First-principles data

compound, space group, case, method, result, observed
MoHg6Mg7Te13I, R3, -, r2SCAN+rVV10, formation energy from the elements -0.48 eV/atom, -
Ag5Pt13Mg2, R-3m, -, r2SCAN meta-GGA, formation energy from the elements -0.27 eV/atom, -
Nb5Ge3B, I4/mcm, -, r2SCAN meta-GGA, formation energy from the elements -0.32 eV/atom, -
ZrY2N3, P-3m1, (01-13) surface, r2SCAN meta-GGA, surface formation energy 1.62 J m-2, -
MoO3, P212121, -, r2SCAN meta-GGA, formation energy from the elements -2.05 eV/atom, "MoO3 (molybdite, Pnma): formation enthalpy -745.2 kJ/mol, or -1.931 eV/atom (298 K)"
Pb7SnTe8, P-1, -, r2SCAN+rVV10, bulk modulus K 45 GPa, -
ZnInAsTe, Cc, -, r2SCAN+rVV10, average volume per atom 28.1 Å^3/atom, -
TiTl2F6, R-3m, "face: (0 0 1), rich: Tl", r2SCAN meta-GGA, surface formation energy of the most stable termination of the (001) facet at the upper limit of the thallium chemical potential 0.10 J m-2, -
CrCoB, Pnma, -, r2SCAN meta-GGA, largest atom-resolved magnetic moment 1.94 μ_B; saturation magnetic polarisation Js 0.00 T; absolute value of the spin polarization at EF 0.00 %; ferromagnetic stabilization energy relative to the lowest competing magnetic order -141 meV per magnetic atom, -
Re2W5O22, Cmc2_1, -, r2SCAN+U+rVV10, mass density 6.96 g cm⁻³; energy relative to competing phases 35 meV/atom, -
CsBa2Sr4Ca2H5S6, I4/mmm, -, r2SCAN0, average volume per atom 24.3 Å^3/atom, -
Ho2W3O12, R-3c, -, r2SCAN meta-GGA, average volume per atom 21.6 Å^3/atom, -